First-principles data

baddeleyite-type hafnium oxide, point defect Al_Hf by HSE06 hybrid DFT -> net magnetic moment of the defect with charge 0 1 μB, net magnetic moment of the defect with charge -1 0 μB